DFT results

With HSE06 hybrid DFT, we obtain for Al4Nb7Mo (space group I4/mmm) an E_form of -0.21 eV/atom.

With WC, we obtain for Pt3Ag2 (space group P-3m1) an E_form of 0.00 eV/atom.

With rVV10, we obtain for TiMoS4 (space group R3m) an E_form of -1.12 eV/atom.

With GGA-PBEsol, we obtain for Pb9Te2Se (space group C2/m) (remark: doubtful: it relaxed to a cell whose proportions differ from the given one's by over 8%) an E_form of -0.05 eV/atom.